{"compound": "hexagonal TiS", "space_group": "#194", "system": "-2.4% (10-10) biaxial strain", "method": "DFT (r2SCAN)", "remark": "without LO-TO splitting", "top zone-centre optical mode [cm-1]": 371}
{"compound": "hexagonal YAu4Sn", "space_group": "#191", "method": "hybrid DFT (HSE06)", "remark": "without LO-TO splitting", "top zone-centre optical mode [cm-1]": 189}
{"compound": "monoclinic Ag2Al2SSe3", "space_group": "#5", "system": "+1.2% uniaxial deformation along [100]", "method": "DFT (PBEsol)", "remark": "without LO-TO splitting", "top zone-centre optical mode [cm-1]": 407}
{"compound": "orthorhombic LuGeNO2", "space_group": "#74", "method": "DFT (r2SCAN)", "remark": "without LO-TO splitting", "top zone-centre optical mode [cm-1]": 786}